With r²SCAN, we obtain for CdTe (F-43m) with N on 6.25% of the Te sites (9.0×10²⁰ cm⁻³) (periodic array of neutral dopants, at the undoped r2SCAN+rVV10 lattice, no spin-orbit coupling) (remark: not checked against measurements) a number of delocalised holes introduced per dopant of 1. Calculations on ZnTe (space group F-43m) doped with Sb to 1.1×10²¹ cm⁻³ (6.25% substitution of Te) (ordered doping with neutral centers, lattice parameters constrained to undoped r2SCAN+rVV10 values, excluding spin-orbit coupling) with TASK on r²SCAN geometries (remark: not checked against measurements) yield a number of delocalised holes introduced per dopant of 1. Calculations on ZnTe (F-43m) with As on 3.12% of the Te sites (5.6×10²⁰ cm⁻³) (periodic array of neutral dopants, at the undoped r2SCAN+rVV10 lattice, no spin-orbit coupling) with LAK on r²SCAN geometries (remark: not checked against measurements) yield a number of delocalised holes introduced per dopant of 1. With TASK on r²SCAN+rVV10 geometries, we obtain for 2H-phase MoS<sub>2</sub> (P63/mmc) with 1.56% P-for-S substitution (dopant concentration 5.8×10²⁰ cm⁻³) (periodically doped bulk layered solid, neutral dopants, cell held at the pristine r2SCAN+rVV10 size and shape, no spin-orbit interaction) (remark: not checked against measurements) a number of delocalised holes introduced per dopant of 1. Calculations on AlAs (F-43m) with Zn on 6.25% of the Al sites (1.4×10²¹ cm⁻³) (periodic array of neutral dopants, at the undoped r2SCAN lattice, no spin-orbit coupling) with HSE06 on r²SCAN geometries (remark: not checked against measurements) yield a number of delocalised holes introduced per dopant of 1 and a computed forbidden energy gap of the dopant-free host of 2.085 eV. With LAK on r²SCAN geometries, we obtain for BAs (F-43m) with C on 3.12% of the As sites (1.1×10²¹ cm⁻³) (periodic array of neutral dopants, at the undoped r2SCAN lattice, no spin-orbit coupling) (remark: not checked against measurements) a number of delocalised holes introduced per dopant of 1. Calculations on Mg-doped Ge (Fd-3m, 3.12 at.% substitutional Mg, 1.4×10²¹ cm⁻³) (periodically repeated neutral dopants, lattice constants fixed at the undoped r2SCAN values, no SOC, L-point conduction band edge) with HSE06 on r²SCAN geometries (remark: not checked against measurements) yield a number of delocalised holes introduced per dopant of 2. Calculations on BP (space group F-43m) doped with Mg to 1.3×10²¹ cm⁻³ (3.12% substitution of B) (periodically doped with neutral impurities, r2SCAN cell parameters from before doping, excluding SOC) with TASK on r²SCAN geometries (remark: not checked against measurements; one dopant per cell can't show mixed charge states) yield a number of delocalised holes introduced per dopant of 1. Calculations on GaSb (F-43m) with Zn replacing 1.56% of the Ga atoms (2.7×10²⁰ cm⁻³) (ordered doping with neutral centers, lattice parameters constrained to undoped r2SCAN+rVV10 values, excluding spin-orbit coupling) with TASK on r²SCAN geometries (remark: not checked against measurements) yield a number of delocalised holes introduced per dopant of 1. Calculations on ZnSe (space group F-43m) doped with Na to 1.4×10²¹ cm⁻³ (6.25% substitution of Zn) (periodically doped with neutral impurities, r2SCAN cell parameters from before doping, excluding SOC) with HSE06 on r²SCAN geometries (remark: not checked against measurements) yield a number of delocalised holes introduced per dopant of 1 and a computed forbidden energy gap of the dopant-free host of 2.377 eV. Calculations on CdTe (F-43m) with As replacing 3.12% of the Te atoms (4.5×10²⁰ cm⁻³) (ordered doping with neutral centers, lattice parameters constrained to undoped r2SCAN+rVV10 values, excluding spin-orbit coupling) with TASK on r²SCAN geometries (remark: not checked against measurements) yield a number of delocalised holes introduced per dopant of 1.